First-principles data

crystal	symmetry	functional	remark	formation energy [eV per atom]
CaZrCu2	P4/mmm	optB88-vdW	-	-0.15
PdLi2Sb	F-43m	r²SCAN	-	-0.70
In2Sc3LuN6	P3m1	r²SCAN	-	-1.42
Au3Mo	P63/mmc	GGA-PBEsol	-	0.35
InClBr2	P1	r²SCAN+D3(BJ)	-	-1.30
AuSrH3	R3m	RPA@r²SCAN	-	-0.29
InZnY10	I4/mmm	r²SCAN+rVV10	-	-0.14
Hf2ZrTa3Fe6	Cmmm	optB88-vdW	doubtful: it includes the strain energy of another functional's geometry	-0.28